Calculated properties

(010) monoclinic Ni3(PO4)2·8H2O surface (C2/m) by r2SCAN+U+rVV10 → ionization potential 6.0 eV
Bi2Te2S (R-3m), (0001) surface by r2SCAN+rVV10 → ionization potential 5.5 eV
(0001) 2H-Se2W surface by r2SCAN+D4 → ionization potential 5.2 eV; vs experiment: ionisation energy 5.3 eV ((0001) face, photoemission)
(110) cubic O4SZn surface (F-43m) by r²SCAN → ionization potential 8.3 eV